Simulation summary

amorphous oxide with a metal composition of In:Ga:Zn = 1:4:1, O atom (bonded to 2 In and 1 Ga; 3.24 Å from the defect) at an O vacancy (charge +2; the missing O was bonded to 1 In and 2 Ga; nearest metals Ga at 2.6 Å, In at 2.7 Å, Ga at 3.1 Å, Ga at 3.3 Å and Zn at 3.4 Å) by HSE06 on r2SCAN geometries (remark: such values missed their lab check; a learned potential made the glass; includes a lasting rearrangement of the glass) → ¹⁷O quadrupole coupling constant (C_Q) 5.98 MHz
low-density a-InGaZnO4 (ρ = 5.24 g/cm³), O atom (bonded to 2 Ga and 1 Zn at 1.80 to 1.95 Å), defect-free, quenched sample 3 by HSE06 on r2SCAN geometries (remark: such values missed their lab check; a learned potential made the glass) → ¹⁷O quadrupole coupling constant (C_Q) 5.28 MHz
amorphous In2O3 (a-In2O3), O atom (bonded to 3 In; to 4 In without the defect; 2.91 Å from the defect) at an O vacancy holding one H (charge +1; as H on metal; the missing O was bonded to 4 In; nearest metals In at 2.2 Å, In at 2.2 Å, In at 2.4 Å, In at 2.6 Å and In at 3.6 Å) by HSE06 on r2SCAN geometries (remark: such values missed their lab check; a learned potential made the glass; includes a lasting rearrangement of the glass) → ¹⁷O quadrupole coupling constant (C_Q) 4.60 MHz
amorphous oxide with a metal composition of In:Ga:Zn = 2:2:1, O atom (bonded to 1 In and 2 Ga; 3.20 Å from the defect) at interstitial H (charge +1; as a hydroxyl; nearest metals Ga at 2.3 Å, Ga at 2.5 Å, Ga at 2.6 Å, In at 2.7 Å and In at 3.5 Å) by LAK on r2SCAN geometries (remark: such values missed their lab check; a learned potential made the glass; includes a lasting rearrangement of the glass) → ¹⁷O quadrupole coupling constant (C_Q) 5.15 MHz